Simulation summary

| Formula | Symmetry | Method | Result |
|---|---|---|---|
| CeY2Pb7 | Cmmm | r²SCAN | average atomic basin volume of cerium from Bader analysis 22.9 Å³; average atomic basin volume of yttrium from Bader analysis 18.9 Å³; average atomic basin volume of lead from Bader analysis 32.5 Å³ |
| Hf4Rh5Ti | P4/mmm | r²SCAN | average atomic basin volume of hafnium from Bader analysis 13.2 Å³; average atomic basin volume of titanium from Bader analysis 9.8 Å³; average atomic basin volume of rhodium from Bader analysis 20.9 Å³ |
| Ca2Co2Ge2N | C2/m | r²SCAN | average atomic basin volume of calcium from Bader analysis 13.0 Å³; average atomic basin volume of cobalt from Bader analysis 14.0 Å³; average atomic basin volume of germanium from Bader analysis 23.2 Å³; average atomic basin volume of nitrogen from Bader analysis 13.8 Å³ |
| AlBi2IS4 | C2/m | r²SCAN+rVV10 | average atomic basin volume of bismuth from Bader analysis 22.7 Å³; average atomic basin volume of aluminum from Bader analysis 5.0 Å³; average atomic basin volume of sulfur from Bader analysis 27.7 Å³; average atomic basin volume of iodine from Bader analysis 43.0 Å³ |
| TlI | Fm-3m | r²SCAN+rVV10 | average atomic basin volume of thallium from Bader analysis 33.8 Å³; average atomic basin volume of iodine from Bader analysis 50.3 Å³ |
| BeCl3Fr | C2/m | r²SCAN+rVV10 | average atomic basin volume of francium from Bader analysis 41.3 Å³; average atomic basin volume of beryllium from Bader analysis 1.8 Å³; average atomic basin volume of chlorine from Bader analysis 33.4 Å³ |
| BaCaZn2 | P4/mmm | r²SCAN | average atomic basin volume of barium from Bader analysis 31.1 Å³; average atomic basin volume of calcium from Bader analysis 15.7 Å³; average atomic basin volume of zinc from Bader analysis 34.3 Å³ |
| Au9BaBi2 | R-3m | r²SCAN | average atomic basin volume of barium from Bader analysis 24.2 Å³; average atomic basin volume of gold from Bader analysis 20.8 Å³; average atomic basin volume of bismuth from Bader analysis 25.6 Å³ |
| SrHfTiIr2 | I-4m2 | r²SCAN | average atomic basin volume of strontium from Bader analysis 18.2 Å³; average atomic basin volume of hafnium from Bader analysis 15.4 Å³; average atomic basin volume of titanium from Bader analysis 11.7 Å³; average atomic basin volume of iridium from Bader analysis 31.0 Å³ |
| InGa6 | P4/nbm | r²SCAN | average atomic basin volume of indium from Bader analysis 23.5 Å³; average atomic basin volume of gallium from Bader analysis 18.9 Å³ |
| AlSe6Y3 | Cmc21 | r²SCAN+rVV10 | average atomic basin volume of yttrium from Bader analysis 15.4 Å³; average atomic basin volume of aluminum from Bader analysis 6.3 Å³; average atomic basin volume of selenium from Bader analysis 34.2 Å³ |
| Cu3Nd3Sb4 | I-43d | r²SCAN | average atomic basin volume of neodymium from Bader analysis 20.1 Å³; average atomic basin volume of copper from Bader analysis 16.1 Å³; average atomic basin volume of antimony from Bader analysis 30.8 Å³ |